CoNiSi4 (P4/mmm), (101) surface, 9.3 Å film
functional: PBE
surface energy: 1.27 J/m²

Ga$_3$Al$_2$P$_4$As (R3m, no. 160), (11$\bar{2}$0) facet, film 3.9 angstroms in thickness
functional: SevenNet-l3i5 (machine-learned potential)
surface energy: 0.62 J/m²

InGa3As3Sb (Cm), (010) surface, 6.3 Å film
functional: MACE-MPA-0 (machine-learned potential)
surface energy: 0.46 J/m²

intermetallic Ru$_2$PtNi (Cm, no. 8), (010) facet, film 4.0 angstroms in thickness
functional: r2SCAN
remark: doubtful: it includes the strain energy of another functional's geometry
surface energy: 2.62 J/m²

intermetallic TiAl (P4/nmm, no. 129), (100) facet, film 9.8 angstroms in thickness
functional: PET-OMat-S (machine-learned potential)
surface energy: 1.56 J/m²

LiNbO2 (P63/mmc), (11-20) surface, 7.2 Å film
functional: r²SCAN+D3(BJ)-ATM
remark: doubtful: it includes the strain energy of another functional's geometry
surface energy: 2.62 J/m²

intermetallic TaMoCo$_2$ (Pmmm, no. 47), (110) facet, film 8.6 angstroms in thickness
functional: PBE
remark: doubtful: it includes the strain energy of another functional's geometry
surface energy: 2.69 J/m²

rhodium fluoride (RhF$_3$) (R$\bar{3}$c, no. 167), (11$\bar{2}$0) facet, film 7.3 angstroms in thickness
functional: PET-MAD-S 1.6 (machine-learned potential)
surface energy: 1.37 J/m²

hcp Au (P63/mmc), (10-10) surface, 15.1 Å film
functional: EAM (force field)
surface energy: 1.28 J/m²
measured: Au (fcc, Fm-3m): mean surface energy 1.4 J/m²

löllingite-type RuAs$_2$, (100) facet, film 13.6 angstroms in thickness
functional: PBEsol
surface energy: 2.31 J/m²

intermetallic TiMoPt$_2$Ni$_2$ (Cm, no. 8), (010) facet, film 5.5 angstroms in thickness
functional: r2SCAN
remark: doubtful: it includes the strain energy of another functional's geometry
surface energy: 2.32 J/m²

CrMoCN (P3m1, no. 156), (11$\bar{2}$0) facet, film 8.4 angstroms in thickness
functional: PBE
remark: doubtful
surface energy: 2.29 J/m²

niccolite (NiAs), (11$\bar{2}$0) facet, film 7.3 angstroms in thickness
functional: SevenNet-0 (machine-learned potential)
surface energy: 0.73 J/m²

molybdenum indium telluride (Mo$_3$InTe$_3$) (P6$_3$/m, no. 176), (0001) facet, film 11.4 angstroms in thickness
functional: LDA
remark: doubtful: it includes the strain energy of another functional's geometry
surface energy: 1.02 J/m²

NiAs-type CrSe (P63/mmc), (10-10) surface, 9.8 Å film
functional: CHGNet 0.3.0 (machine-learned potential)
remark: not the ground state
surface energy: 0.28 J/m²

titanium tungsten aluminum carbide (TiW$_3$Al$_2$C$_2$) (P3m1, no. 156), (11$\bar{2}$0) facet, film 7.5 angstroms in thickness
functional: r2SCAN
surface energy: 2.66 J/m²

intermetallic ZnAl$_2$ (Immm, no. 71), (001) facet, film 16.9 angstroms in thickness
functional: PBEsol
surface energy: 1.07 J/m²

IrCoGeSi (P2$_1$, no. 4), (100) facet, film 14.1 angstroms in thickness
functional: PBE
surface energy: 1.16 J/m²

Ta$_2$Nb$_2$CN$_3$ (P3m1, no. 156), (11$\bar{2}$0) facet, film 7.5 angstroms in thickness
functional: r2SCAN
remark: doubtful: it includes the strain energy of another functional's geometry
surface energy: 3.07 J/m²

In$_2$SbAs (P$\bar{4}$m2, no. 115), (100) facet, film 15.9 angstroms in thickness
functional: SevenNet-l3i5 (machine-learned potential)
surface energy: 0.34 J/m²

WGeSi (I4mm), (110) surface, 6.9 Å film
functional: PET-OMAD-S (machine-learned potential)
surface energy: 1.97 J/m²

intermetallic MgAl$_2$ (P$\bar{3}$m1, no. 164), (11$\bar{2}$0) facet, film 4.4 angstroms in thickness
functional: SevenNet-l3i5 (machine-learned potential)
surface energy: 0.73 J/m²

bcc Nb, (110) facet, film 14.0 angstroms in thickness
functional: PBE
surface energy: 2.10 J/m²
measured: Nb (Im-3m): mean surface energy 2.1 J/m² (high temperature, printed temperature unit doubtful)

cuprite Cu$_2$O, (111) facet, film 5.0 angstroms in thickness
functional: vdW-DF-C09
remark: doubtful: it includes the strain energy of another functional's geometry
surface energy: 1.25 J/m²